DFT results

DFT-HSE06 run on manganese iron germanide MnFe₄Ge₃ [Im3̄m] (remark: doubtful: it includes the strain energy of another functional's geometry) finished: ΔEf = 0.4 eV atom⁻¹
DFT-HSE06 run on Mg-La-Al compound Mg₄La₅Al [P4/mmm] (remark: doubtful: it includes the strain energy of another functional's geometry) finished: ΔEf = -0.2 eV atom⁻¹
DFT-PBEsol run on Ti-Fe-Co-Zn compound Ti₃FeCoZn [I4/mmm] finished: ΔEf = -0.4 eV atom⁻¹
rSCAN run on Ga₃AlNPAs₂ [Cm] (remark: doubtful: it includes the strain energy of another functional's geometry) finished: ΔEf = -0.5 eV atom⁻¹
OFR2 run on yttrium lutetium oxide YLuO₃ [Pnma] (remark: doubtful: it includes the strain energy of another functional's geometry) finished: ΔEf = -3.6 eV atom⁻¹
r2SCAN+D3(BJ)-ATM run on Nb-Ru-Cu compound NbRuCu [I4mm] finished: ΔEf = -0.1 eV atom⁻¹
SOGGA run on barium zinc indium germanide Ba₆Zn₃InGe₄ [C2] (remark: doubtful: it includes the strain energy of another functional's geometry) finished: ΔEf = -0.4 eV atom⁻¹
MACE-MPA-0 (machine-learned potential) run on Co-Pt-Ni compound Co₃PtNi₃ [P6₃/m] finished: ΔEf = 0.0 eV atom⁻¹
rev-vdW-DF2 run on Sb₄SeSTe₄ [Pm] finished: ΔEf = -0.2 eV atom⁻¹
SCAN+rVV10 run on yttrium iodide YI₃ [R3̄], freestanding sheet, 1L nanosheet finished: ΔEf = -1.8 eV atom⁻¹
rev-vdW-DF2 run on Ca-Mg-Ir compound CaMg₂Ir [Cmcm] (remark: doubtful: it includes the strain energy of another functional's geometry) finished: ΔEf = -0.4 eV atom⁻¹
DFT-HSE06 run on CoPtIr2Ge2Si6 [Pm] finished: ΔEf = -0.4 eV atom⁻¹